With r2SCAN+rVV10, we obtain for K3Ce3PuSe8 (R-3m) an average Bader charge of K of 0.81 e, an average Bader charge of Ce of 1.85 e, an average Bader charge of Pu of 1.79 e and an average Bader charge of Se of -1.22 e. With r²SCAN, we obtain for Ag6InGa (P4/mmm) an average Bader charge of Ag of -0.11 e, an average Bader charge of In of 0.44 e and an average Bader charge of Ga of 0.25 e. Calculations on Sc2MgCoC (P4/mmm) with r²SCAN yield an average Bader charge of Sc of 1.39 e, an average Bader charge of Mg of 0.87 e, an average Bader charge of Co of -1.04 e and an average Bader charge of C of -1.77 e. With r²SCAN, we obtain for PdPt4 (Immm) an average Bader charge of Pd of 0.15 e and an average Bader charge of Pt of -0.04 e. Calculations on Hg5S4Cl2 (Cm) with r2SCAN+rVV10 yield an average Bader charge of Hg of 0.67 e, an average Bader charge of S of -0.56 e and an average Bader charge of Cl of -0.54 e. With r²SCAN, we obtain for RbV2O6H (C2/c) an average Bader charge of Rb of 0.91 e, an average Bader charge of V of 2.27 e, an average Bader charge of O of -1.02 e and an average Bader charge of H of 0.67 e. With r²SCAN, we obtain for MgAuZn4 (F-43m) an average Bader charge of Mg of 1.60 e, an average Bader charge of Au of -1.03 e and an average Bader charge of Zn of -0.14 e. With r²SCAN, we obtain for Ta6VMn5 (Cmmm) an average Bader charge of Ta of 0.58 e, an average Bader charge of V of 0.33 e and an average Bader charge of Mn of -0.76 e. With r²SCAN, we obtain for CrMnFeGe (F-43m) an average Bader charge of Cr of 0.47 e, an average Bader charge of Mn of 0.33 e, an average Bader charge of Fe of -0.19 e and an average Bader charge of Ge of -0.62 e. Calculations on PtSO4 (C2/c) with r²SCAN yield an average Bader charge of Pt of 1.06 e, an average Bader charge of S of 4.04 e and an average Bader charge of O of -1.28 e. With r2SCAN+rVV10, we obtain for Ba3NbP4 (Pnma) an average Bader charge of Ba of 1.33 e, an average Bader charge of Nb of 1.32 e and an average Bader charge of P of -1.32 e. Calculations on K2SrInCl5 (Cmc2_1) with r2SCAN+rVV10 yield an average Bader charge of K of 0.86 e, an average Bader charge of Sr of 1.62 e, an average Bader charge of In of 0.76 e and an average Bader charge of Cl of -0.82 e. Calculations on Y2MgCoC (P4/mmm) with r²SCAN yield an average Bader charge of Y of 1.39 e, an average Bader charge of Mg of -0.47 e, an average Bader charge of Co of -0.63 e and an average Bader charge of C of -1.68 e. With r²SCAN, we obtain for Ag5ScSe4 (C2/m) an average Bader charge of Ag of 0.32 e, an average Bader charge of Sc of 1.79 e and an average Bader charge of Se of -0.84 e. Calculations on Gd2Al (Pnma) with r²SCAN yield an average Bader charge of Gd of 0.93 e and an average Bader charge of Al of -1.85 e. Calculations on Gd4Zr3O12 (P-1) with r²SCAN yield an average Bader charge of Gd of 2.15 e, an average Bader charge of Zr of 2.66 e and an average Bader charge of O of -1.38 e. With r2SCAN+U, we obtain for Li12Mo5O17 (P-1) an average Bader charge of Li of 0.90 e, an average Bader charge of Mo of 2.39 e and an average Bader charge of O of -1.34 e. Calculations on Mg3Pt2Si2 (Pbcm) with r²SCAN yield an average Bader charge of Mg of 1.62 e, an average Bader charge of Pt of -2.54 e and an average Bader charge of Si of 0.12 e. With r²SCAN, we obtain for Sr2AgIrO6 (P-1) an average Bader charge of Ag of 0.97 e, an average Bader charge of Sr of 1.64 e, an average Bader charge of Ir of 2.26 e and an average Bader charge of O of -1.09 e. Calculations on Ba4CaMo3O12 (Immm) with r2SCAN+U yield an average Bader charge of Ba of 1.59 e, an average Bader charge of Ca of 1.54 e, an average Bader charge of Mo of 2.53 e and an average Bader charge of O of -1.29 e. With r2SCAN+U, we obtain for CuNiP2O7 (P-1) an average Bader charge of Cu of 1.34 e, an average Bader charge of Ni of 1.46 e, an average Bader charge of P of 3.89 e and an average Bader charge of O of -1.51 e. Calculations on Y2VRu5Si2 (P4/mbm) with r²SCAN yield an average Bader charge of Y of 1.65 e, an average Bader charge of V of 1.09 e, an average Bader charge of Ru of -1.05 e and an average Bader charge of Si of 0.43 e. With r2SCAN+rVV10, we obtain for K3Li3MgBr8 (R-3m) an average Bader charge of K of 0.83 e, an average Bader charge of Li of 0.92 e, an average Bader charge of Mg of 1.72 e and an average Bader charge of Br of -0.87 e. With r²SCAN, we obtain for NbMoS3 (P2_1/m) an average Bader charge of Nb of 1.49 e, an average Bader charge of Mo of 1.24 e and an average Bader charge of S of -0.91 e.